{"formula": "TaCp(CO)4 adsorbed on Al-terminated Al3Ta(110)", "xc": "detailed balance with unit sticking on rev-vdW-DF2", "remark": "this method missed its lab check on binding energies", "base-10 logarithm of the desorption rate constant in s⁻¹ at 200 °C": 9.7, "base-10 logarithm of the desorption rate constant in s⁻¹ at 300 °C": 11.2, "base-10 logarithm of the desorption rate constant in s⁻¹ at 400 °C": 12.3}
{"formula": "single Sb atom on free-standing monolayer 1H-TaS₂ with one S of the top layer substituted by O", "case": "adatom binding site reached from the lower side", "xc": "rev-vdW-DF2", "remark": "the same calculation in r2SCAN+rVV10 missed its lab check", "out-of-plane position relative to the sheet centre plane [angstrom]": -3.04}
{"formula": "amorphous Si₃N₄ surface with 4.3 NH₂ nm⁻² and 4.3 NH nm⁻²", "case": "reaction N-H* + Hf(MeCp)2Me(OMe) → N-Hf(MeCp)2(OMe)* + CH4 (Hf(MeCp)2Me(OMe) = methoxo(methyl)bis(methylcyclopentadienyl)hafnium) at a full inhibitor layer of acetic acid (bound by AcOH + NH2* → C2H3O2* + NH3; 4.3 per nm²), 1.16 nm² surface unit cell", "xc": "r2SCAN+rVV10", "remark": "a spectator ligand has slipped on or left its metal; one patch of a glass that a learned potential made; the slab has a lower form", "d(H–C) of the reacting pair at the TS [angstrom]": 1.42, "d(Hf–N) of the reacting pair at the TS [angstrom]": 2.50, "d(N–H) of the reacting pair at the TS [angstrom]": 1.31, "d(Hf–C) of the reacting pair at the TS [angstrom]": 2.40}
{"formula": "HF₂⁻-induced splitting of the Ge–N bond in the oxidized germanium nitride surface model Ge(OH)₃-NHGe(OH)₃ under aqueous conditions", "case": "with 3 extra explicit water molecules and 1 M etchant, via an associative route other than the lowest route identified", "xc": "PBE0-D3(BJ)/SMD//B3LYP-D4", "remark": "this method missed its lab check", "largest free energy barrier at 25 °C measured from the reactants or any preceding minimum [kJ mol⁻¹]": 27.4}
{"formula": "monoclinic (P21/c) HfO2 with Y on 6.25% of the cation sites and compensating vacancies on 1.56% of the O sites, with the dopants filling adjacent cation planes in turn, normal to the polar phase's c axis", "case": "stress-free, Hf30Y2O63 cell", "xc": "r2SCAN+rVV10", "remark": "not checked against measurements", "VRH bulk modulus [GPa]": 197, "polycrystalline shear modulus in the Hill approximation [GPa]": 98}
{"formula": "surface reaction RuCl(CO)₃_ads → RuCl(CO)₂_ads + CO_ads on RuAl(100), Al termination", "xc": "harmonic transition-state theory on r2SCAN+rVV10//rev-vdW-DF2", "remark": "the same calculation in rev-vdW-DF2 missed its lab check on barriers; the saddle has no imaginary mode on a rigid slab", "lg(k_fwd/s⁻¹) at 200 °C": 6.7, "lg(k_fwd/s⁻¹) at 300 °C": 7.8, "lg(k_fwd/s⁻¹) at 400 °C": 8.5, "log10 of the reverse reaction rate per site in s⁻¹ at unit coverages and 300 °C": 7.7}
{"formula": "monoclinic HfO₂", "case": "(Si_Hf + Vac_Hf) complex, charge -3, spin 1/2, about C1 symmetry, nucleus: Hf with 7 O at 2.04 to 2.27 Å, 4.28 Å from the atom with the most spin", "xc": "r2SCAN on HSE06 geometries", "remark": "the isotropic part lacks core polarization", "isotropic hyperfine coupling constant of ¹⁷⁷Hf [MHz]": 1.80, "dipolar ¹⁷⁷Hf hyperfine coupling constant T (A∥ = a_iso + 2T) [MHz]": 0.49}
{"formula": "Ru(0001), with a quarter layer of O in hcp hollows (2×2)", "case": "etch step *Ru + *OH + HBr(g) → *Ru-Br + H2O(g) (HBr turning OH into H2O; once the site has reacted with 1 HBr), surface unit cell of 1.01 nm²", "xc": "r2SCAN+rVV10", "remark": "the reference surface relaxed to a lower form", "ZPE correction to the adsorption energy before reaction [eV]": 0.04}
{"formula": "F at the coincidence interface of Rh(111) with Ti(0001)", "case": "one solute atom per 1.00 nm², matched at 16:13 surface cells, rotated by 13.9°, Ti strained by 1.6% and 1.6%", "xc": "RPBE", "remark": "not checked against measurements; an idealized interface, with no sites tried inside the Ti; a lower structure may exist", "lowest segregation energy, referenced to a substitutional site in bulk Rh (negative values favour segregation) [eV]": -4.13}
{"formula": "wurtzite-type Zn₀.₆₇Mg₀.₃₃O(0001) capacitor with N-terminated TiN(111) electrodes at zero bias", "case": "ferroelectric: 8 cation layers, single domain, ordering: zigzag minority-cation chains, electrodes: rock-salt TiN strained to the ferroelectric, interfaces: abrupt", "xc": "r2SCAN+rVV10", "remark": "not checked against measurements", "bulk-averaged out-of-plane polar cation–anion offset Δz_bulk [angstrom]": 0.61}
{"formula": "reaction H2* + Cl* → HCl* + H* on Ir(111) precovered with 5.8 I per nm²", "case": "1.03 nm² surface supercell", "xc": "RPBE//rev-vdW-DF2", "remark": "an adsorbed state may be short-lived; only a state on top of the layer, and a chemisorbed one may have been missed", "activation barrier with respect to the separately adsorbed reactants [eV]": 0.71}
{"formula": "the aqueous cleavage of the B-O bond of B(OH)2-OSi(OH)3 (a cluster model of borosilicate glass) by HF2⁻", "case": "3 further explicit waters, etchant at 1 mol/L, an alternative to the lowest path found, associative path", "xc": "PBE0-D3(BJ)/SMD//B3LYP-D4", "remark": "this method missed its lab check", "largest free energy barrier at 25 °C measured from the reactants or any preceding minimum [kJ mol⁻¹]": 41.4}